First-principles data

Compound	System	Theory	Remark	Result
complex of one nitrogen vacancy and 2 hydrogen atoms near the interface of Al2O3 on GaN(0001)	4.1 Å inside GaN from interface 1, Al2O3/GaN on the (0001) Ga face	DFT-r2SCAN	one site in one model; one charge is only metastable; the same calculation in HSE06 missed its lab check	E(+2/+1) − EV, with EV of GaN -0.58 eV; E(+1/0) − EV, with EV of GaN 2.66 eV; E(+1/-1) − EV, with EV of GaN 2.55 eV; E(0/-1) − EV, with EV of GaN 2.44 eV
Al vacancy near the heterointerface of Al0.25Ga0.75N grown pseudomorphically on GaN(0001)	4.2 Å into Al0.25Ga0.75N off interface 1, where GaN presents its Ga face (0001) to Al0.25Ga0.75N, 4×N coordination	HISS	one site in one model; a metastable level in HSE06; the defect moves or rebonds away from this site; a broken-symmetry spin state; the same calculation in HSE06 missed its lab check	E(+2/+1) − EV, with EV of GaN 0.45 eV
Se atom replacing the N of an N dangling bond backed by two Si, near the Si3N4 interface on polar GaN faces	Si3N4/GaN interface #1 (Ga-polar, (0001)), 5.4 Å on the amorphous Si3N4 side	TASK	one site in one model; the defect moves or rebonds away from this site; the same calculation in HSE06 missed its lab check	E(+2/0) − EV, with EV of GaN 0.99 eV
gallium dangling bond back-bonded to three N atoms with an O atom added, near the interface of SiO2 on the polar faces of GaN	0.7 Å inside GaN from interface 1, SiO2/GaN on the (0001) Ga face	DFT-HSE06	one site in one model; a lower structure may be missing; the passivant also bonds to other atoms; this method missed its lab check	E(+1/0) − EV, with EV of GaN 0.95 eV; E(0/-1) − EV, with EV of GaN 1.04 eV
nitrogen vacancy near the Al2SiO5/GaN(0001) interface	1.5 Å into the GaN from interface 1 (Ga-face (0001) GaN against Al2SiO5), site bonded to 4 Ga	HISS	one site in one model; a metastable level in HSE06; the defect moves or rebonds away from this site; includes a wider rearrangement of the stack; not converged with the cell's size; the same calculation in HSE06 missed its lab check	E(+3/+2) − EV, with EV of GaN 3.13 eV; E(+2/+1) − EV, with EV of GaN 2.59 eV
interstitial H near the HfO2/GaN(0001) interface	1.0 Å into amorphous HfO2 from interface 1, Ga face (0001) of GaN against HfO2, bonded to 1 O at charge +1 and to 2 Hf at charge -1	TASK	one site in one model; a metastable level in HSE06; the H stays a proton, with its electrons on the stack's own atoms; not converged with the cell's size; the same calculation in HSE06 missed its lab check	E(0/-1) − EV, with EV of GaN 0.86 eV